Calculated properties

* LaB3O6 [C2/c]: r2SCANh, of the electrons alone, at long wavelengths birefringence 0.097, refractive index 1.750 [experimental value: refractive index 1.769 (monoclinic, single crystal, at 589 nm, middle principal value)]
* SnGe3O8 [P3221]: DFT-HSE06 theoretical least direct gap 4.68 eV
* CaFeOSe [No. 62], temperature: 300, mass of: O, mass: 64.0: Boltzmann equation in r2SCAN, with O's mass set to 64 (remark: without scattering by spins) lattice thermal conductivity along b at 300 K by the Boltzmann equation in r2SCAN, with one element's mass changed 4.88 W/(m K), lattice thermal conductivity along c at 300 K by the Boltzmann equation in r2SCAN, with one element's mass changed 3.56 W/(m K)
* Hg4Se3S [P-43m]: r2SCANh formation energy -0.27 eV/atom
* Ga$_{2}$AlN$_{3}$ [No. 36], temperature: 300, grain: 20: Boltzmann equation in r2SCAN mean lattice thermal conductivity at 300 K by the Boltzmann equation in r2SCAN 118.27 W/(m K), lattice thermal conductivity in its worst direction at 300 K by the Boltzmann equation in r2SCAN 111.56 W/(m K), ratio of the best direction's lattice thermal conductivity to the worst's at 300 K by the Boltzmann equation in r2SCAN 1.10, mean width of the phonons, as a share of their frequency, at 300 K by the Boltzmann equation in r2SCAN 0.33 %, share of the lattice thermal conductivity that is tunnelling between modes at 300 K by the Boltzmann equation in r2SCAN 0.11 %, mean lattice thermal conductivity in r2SCAN at 300 K in grains of 20 nm 9.94 W/(m K)
* Mg2NbN3 [P21/c]: DFT-r2SCAN magnetic moment 0.00 μB/atom
* ordered HgTe$_{0.8}$Se$_{0.2}$ [No. 160]: r2SCAN+rVV10 theoretical band gap 0.00 eV
* MnRh$_{4}$Zn$_{3}$ [No. 47]: DFT-r2SCAN volume 13.4 Å³/atom
* ZrGeTe3 [Pnma]: DFT-HSE06 theoretical band gap 0.43 eV
* ZnV$_{2}$O$_{6}$ [No. 60]: strained cells' levels (r2SCAN, without spin-orbit coupling) electrons' deformation potential 0.8 eV
* BaBi3 [Pm-3m], (331) surface: r2SCAN+rVV10 work function 3.16 eV
* CaV$_{2}$(AsO$_{4}$)$_{2}$F$_{2}$ [No. 5]: r2SCAN+U bulk modulus 83 GPa
* AgVOF$_{4}$ [No. 14]: HSE06+D3 theoretical least direct gap 3.65 eV, density 4.45 g/cm³, energy above competing phases -47 meV/atom
* Cu$_{2}$InSn$_{2}$ [No. 129]: DFT-r2SCAN formation energy 0.19 eV/atom
* tetragonal Mg$_{2}$CoH$_{5}$: r2SCAN+rVV10 volume 7.9 Å³/atom
* RbAg2Te2 [I4/mmm]: r2SCAN+rVV10 magnetic moment 0.00 μB/atom
* Ta$_{4}$GaSi [No. 97]: DFT-r2SCAN ratio of the second-greatest to the greatest of the three principal plasma energies 0.53, share of sunlight that a flat surface absorbs 45 %, transmittance of daylight through a film 10 nm thick 20 %, plasmonic quality −ε1/ε2 at 633 nm 0.00, reflectance at 633 nm 52 %, contrast of the reflectance between polarisations at 633 nm 9 points
* (310)-oriented Zr$_{2}$NbSi$_{2}$ surface [No. 127]: DFT-r2SCAN work function 4.03 eV
* Ag3AsSe4 [Pmn21], (120) surface: DFT-r2SCAN (remark: perhaps lowered by a distortion) surface energy 0.19 J/m2
* Ti$_{5}$O$_{2}$ [No. 12]: r2SCAN+rVV10, from the optical spectrum plasma energy of the free electrons 2.48 eV
* Ce$_{2}$Ir$_{3}$Al$_{9}$ [No. 63]: DFT-r2SCAN magnetic moment 0.00 μB/atom
* Tb$_{2}$PbTe [No. 141]: DFT-HSE06 formation energy -1.19 eV/atom
* ordered In$_{0.75}$Al$_{0.25}$Bi [No. 215]: DFT-r2SCAN density 6.80 g/cm³, energy above competing phases 6 meV/atom, cohesive energy 2.55 eV/atom, states at Fermi level 0.01 per eV per atom
* Ni$_{5}$O$_{6}$ [No. 12]: Meep, on r2SCAN+U with the gap of HSE06 wire-grid extinction ratio at 365 nm 15.7 dB, wire-grid transmittance at 365 nm 68 %